First-principles data

With DFT (PBE), we obtain for GeSiN2O in P21 (+0.75% biaxial strain in the (100) plane) a mean atomic volume of 13.3 A^3/atom.
With GW (G0W0@PBE), we obtain for trigonal Al3PAsSb in P3m1 (uniaxial strain ε = +2% along [11-20]) a calculated min. direct gap of 1.004 eV.